With ωB97X-D3(BJ), we obtain for an intermediate of the gas-phase ligand exchange RuCl2(CO)3 + BH3 → RuHCl(CO)3 + BH2Cl (singlet, with both the old and the new bonds) an entropy at 298 K and 1 bar relative to the separated reactants of -156.1 J/(mol K), a Ru-B distance (additional bond between the two reactants) of 2.46 Å, a Ru-B Mayer bond order (additional bond between the two reactants) of 0.22 and a total Hirshfeld charge on the first reactant's atoms of 0.19 e.
With ωB97X-D3(BJ), we obtain for the reactant complex of the gas-phase ligand exchange Ir(CH2CHCH2)(CO)3 + BH3 → IrH(CO)3 + BH2CH2CHCH2 (singlet) an entropy at 298 K and 1 bar relative to the separated reactants of -154.2 J/(mol K), a Ir-B distance (additional bond between the two reactants) of 2.52 Å, a Ir-B Mayer bond order (additional bond between the two reactants) of 0.20 and a total Hirshfeld charge on the first reactant's atoms of 0.40 e.
Calculations on the reactant complex of the gas-phase reaction Al(CH3CH(CH3)O)(CH3)2 + SiH(OSiH3)3 → AlH(CH3CH(CH3)O)(CH3) + Si(CH3)(OSiH3)3 (singlet; second reactant: a molecular model of a hydride; surface modeled: silica) with ωB97X-D3(BJ) yield an entropy at 298 K and 1 bar relative to the separated reactants of -229.8 J/(mol K), a Al-O distance (additional bond between the two reactants) of 1.89 Å, a Al-O Mayer bond order (additional bond between the two reactants) of 0.56, a O-Si distance (additional bond between the two reactants) of 1.91 Å, a O-Si Mayer bond order (additional bond between the two reactants) of 0.58 and a total Hirshfeld charge on the first reactant's atoms of 0.05 e.
Calculations on the reactant complex (RC) for HF + Si(NH$_{2}$)(OSiH$_{3}$)$_{3}$ → NH$_{3}$ + SiF(OSiH$_{3}$)$_{3}$ in the gas phase (singlet; second reactant: a molecular model of an amino group on oxide; surface modeled: silicon oxynitride) with ωB97X-D3(BJ) yield an entropy at 298 K and 1 bar relative to the separated reactants of -148.2 J/(mol K) and a total Hirshfeld charge on the first reactant's atoms of -0.08 e.
Calculations on the product complex (PC) for the ligand exchange WF$_{6}$(g) + Al(C$_{2}$H$_{5}$)$_{3}$(g) → W(C$_{2}$H$_{5}$)F$_{5}$(g) + Al(C$_{2}$H$_{5}$)$_{2}$F(g) (in the singlet electronic state) with ωB97X-D3(BJ) yield an entropy at 298 K and 1 bar relative to the separated reactants of -187.0 J/(mol K), a F-Al distance (additional bond between the two reactants) of 1.82 Å, a F-Al Mayer bond order (additional bond between the two reactants) of 0.56 and a total Hirshfeld charge on the first reactant's atoms of -0.12 e.
Calculations on the pre-reaction complex of the gas-phase protolysis InCl$_{3}$ + CH$_{3}$OH → In(CH$_{3}$O)Cl$_{2}$ + HCl (in the singlet electronic state) with ωB97X-D3(BJ) yield an entropy at 298 K and 1 bar relative to the separated reactants of -135.2 J/(mol K) and a total Hirshfeld charge on the first reactant's atoms of -0.25 e.
Calculations on the reactant complex of the gas-phase ligand exchange SnCl4 + SiH3N(CH3)2 → Sn(N(CH3)2)Cl3 + SiH3Cl (singlet) with ωB97X-D3(BJ) yield an entropy at 298 K and 1 bar relative to the separated reactants of -182.9 J/(mol K) and a total Hirshfeld charge on the first reactant's atoms of -0.19 e.
With ωB97X-D3(BJ), we obtain for the reactant complex of the gas-phase reaction HfCpCl3 + Si(OH)(OSiH3)3 → Hf(OSi(OSiH3)3)CpCl2 + HCl (singlet; second reactant: a molecular model of a lone silanol; surface modeled: silica) an entropy at 298 K and 1 bar relative to the separated reactants of -232.9 J/(mol K) and a total Hirshfeld charge on the first reactant's atoms of -0.06 e.
Calculations on the reactant complex of the gas-phase ligand exchange RhCl(CO)2 + AlH3 → RhH(CO)2 + AlH2Cl (singlet) with ωB97X-D3(BJ) yield an entropy at 298 K and 1 bar relative to the separated reactants of -149.5 J/(mol K), a Rh-Al distance (additional bond between the two reactants) of 2.35 Å, a Rh-Al Mayer bond order (additional bond between the two reactants) of 0.86 and a total Hirshfeld charge on the first reactant's atoms of 0.01 e.
With ωB97X-D3(BJ), we obtain for the reactant complex of the gas-phase protolysis Ir(EtCp)(chd) + HCOOH → Ir(HCOO)(chd) + EtCpH (singlet; EtCpH: 1-ethylcyclopentadiene, chd: 1,3-cyclohexadiene) an entropy at 298 K and 1 bar relative to the separated reactants of -154.9 J/(mol K) and a total Hirshfeld charge on the first reactant's atoms of 0.06 e.
With ωB97X-D3(BJ), we obtain for the product complex of the vapor-phase ligand redistribution IrCl3 + Zn(C2H5)2 → Ir(C2H5)Cl2 + Zn(C2H5)Cl (on the triplet surface) an entropy at 298 K and 1 bar relative to the separated reactants of -173.2 J/(mol K), a Cl-Zn distance (additional bond between the two reactants) of 2.39 Å, a Cl-Zn Mayer bond order (additional bond between the two reactants) of 0.46, a total Hirshfeld charge on the first reactant's atoms of -0.23 e and a net spin population on the first reactant's atoms of 1.90.
Calculations on the reactant complex of the gas-phase oxidative addition RhCp(CO) + SiH2Cl2 → Rh(SiH2Cl)CpCl(CO) (singlet) with ωB97X-D3(BJ) yield an entropy at 298 K and 1 bar relative to the separated reactants of -170.8 J/(mol K) and a total Hirshfeld charge on the first reactant's atoms of -0.10 e.
With ωB97X-D3(BJ), we obtain for the prereaction complex for the ligand exchange SiCl(CH$_{3}$)$_{3}$(g) + Al(CH$_{3}$)$_{3}$(g) → Si(CH$_{3}$)$_{4}$(g) + Al(CH$_{3}$)$_{2}$Cl(g) (in the singlet electronic state) an entropy at 298 K and 1 bar relative to the separated reactants of -154.5 J/(mol K) and a total Hirshfeld charge on the first reactant's atoms of 0.25 e.
Calculations on the pre-reaction complex of the gas-phase protolysis RhCl(CO)$_{2}$ + N$_{2}$H$_{4}$ → Rh(NH$_{2}$NH)(CO)$_{2}$ + HCl (in the singlet electronic state) with ωB97X-D3(BJ) yield an entropy at 298 K and 1 bar relative to the separated reactants of -166.7 J/(mol K) and a total Hirshfeld charge on the first reactant's atoms of -0.21 e.
Calculations on the reactant-side complex (gas-phase insertion, RhCl3 + SiCl2 → Rh(SiCl3)Cl2) (multiplicity = 1) with ωB97X-D3(BJ) (remark: a ground state's spin is unsure) yield an entropy at 298 K and 1 bar relative to the separated reactants of -185.6 J/(mol K).
Calculations on the reactant complex (RC) for WCl$_{5}$ + HOSiH$_{2}$OSiH$_{2}$OH → W(OSiH$_{2}$OSiH$_{2}$OH)Cl$_{4}$ + HCl in the gas phase (doublet; second reactant: a molecular model of a pair of neighbouring silanols; surface modeled: silica) with ωB97X-D3(BJ) yield an entropy at 298 K and 1 bar relative to the separated reactants of -183.5 J/(mol K), a total Hirshfeld charge on the first reactant's atoms of -0.22 e and a net spin population on the first reactant's atoms of 0.98.
With ωB97X-D3(BJ), we obtain for an intermediate formed when InCl$_{3}$ undergoes gas-phase ligand exchange with AlH(CH$_{3}$)$_{2}$ to yield InHCl$_{2}$ and Al(CH$_{3}$)$_{2}$Cl (S = 0, new bonds formed and old bonds not yet broken) an entropy at 298 K and 1 bar relative to the separated reactants of -162.8 J/(mol K), a In-Al distance (additional bond between the two reactants) of 2.95 Å, a In-Al Mayer bond order (additional bond between the two reactants) of 0.17 and a total Hirshfeld charge on the first reactant's atoms of -0.05 e.
With ωB97X-D3(BJ), we obtain for an intermediate of the gas-phase ligand exchange Cu(Me-amd) + Al(CH3)3 → Cu(CH3) + Al(Me-amd)(CH3)2 (singlet, with both the old and the new bonds; Me-amd: N,N'-dimethylacetamidinate) an entropy at 298 K and 1 bar relative to the separated reactants of -198.3 J/(mol K), a Cu-Al distance (additional bond between the two reactants) of 2.42 Å, a Cu-Al Mayer bond order (additional bond between the two reactants) of 0.28 and a total Hirshfeld charge on the first reactant's atoms of 0.26 e.
With ωB97X-D3(BJ), we obtain for the prereaction adduct in the vapor-phase silylation GaF$_{3}$ + Si$_{2}$H$_{6}$ → Ga(SiH$_{3}$)F$_{2}$ + SiH$_{3}$F (in the singlet electronic state) an entropy at 298 K and 1 bar relative to the separated reactants of -133.4 J/(mol K), a Ga-H distance (additional bond between the two reactants) of 1.86 Å, a Ga-H Mayer bond order (additional bond between the two reactants) of 0.24 and a total Hirshfeld charge on the first reactant's atoms of -0.20 e.
Calculations on the reactant complex of the gas-phase silylation Ni(tmeda)Cl2 + Si2H6 → Ni(tmeda)(SiH3)Cl + SiH3Cl (triplet; tmeda: tetramethylethylenediamine) with ωB97X-D3(BJ) (ωB97X-V for some structures) yield an entropy at 298 K and 1 bar relative to the separated reactants of -153.7 J/(mol K).
With ωB97X-D3(BJ), we obtain for the product complex of the gas-phase reaction Hf(N(CH3)2)4 + Si(OH)(NH2)3 → Hf(OSi(NH2)3)(N(CH3)2)3 + HN(CH3)2 (singlet; second reactant: a molecular model of a silanol on nitride; surface modeled: silicon nitride) an entropy at 298 K and 1 bar relative to the separated reactants of -234.8 J/(mol K), a Hf-Si distance (additional bond between the two reactants) of 2.92 Å, a Hf-Si Mayer bond order (additional bond between the two reactants) of 0.12, a Hf-N distance (additional bond between the two reactants) of 2.49 Å, a Hf-N Mayer bond order (additional bond between the two reactants) of 0.40 and a total Hirshfeld charge on the first reactant's atoms of 0.05 e.
With ωB97X-D3(BJ), we obtain for the reactant complex of the gas-phase protolysis MoCl4 + CH3OH → Mo(CH3O)Cl3 + HCl (triplet) an entropy at 298 K and 1 bar relative to the separated reactants of -145.4 J/(mol K), a total Hirshfeld charge on the first reactant's atoms of -0.19 e and a net spin population on the first reactant's atoms of 1.96.
With ωB97X-D3(BJ), we obtain for the product complex (PC) for the ligand exchange MoO$_{2}$F$_{2}$(g) + Al(C$_{2}$H$_{5}$)$_{3}$(g) → MoO$_{2}$(C$_{2}$H$_{5}$)F(g) + Al(C$_{2}$H$_{5}$)$_{2}$F(g) (in the singlet electronic state) an entropy at 298 K and 1 bar relative to the separated reactants of -190.1 J/(mol K), a O-Al distance (additional bond between the two reactants) of 1.91 Å, a O-Al Mayer bond order (additional bond between the two reactants) of 0.56 and a total Hirshfeld charge on the first reactant's atoms of -0.12 e.
With ωB97X-D3(BJ), we obtain for an intermediate formed when TaF$_{5}$ undergoes gas-phase ligand exchange with AlH$_{3}$ to yield TaHF$_{4}$ and AlH$_{2}$F (S = 0, new bonds formed and old bonds not yet broken) an entropy at 298 K and 1 bar relative to the separated reactants of -143.1 J/(mol K), a Ta-Al distance (additional bond between the two reactants) of 2.96 Å, a Ta-Al Mayer bond order (additional bond between the two reactants) of 0.18 and a total Hirshfeld charge on the first reactant's atoms of -0.03 e.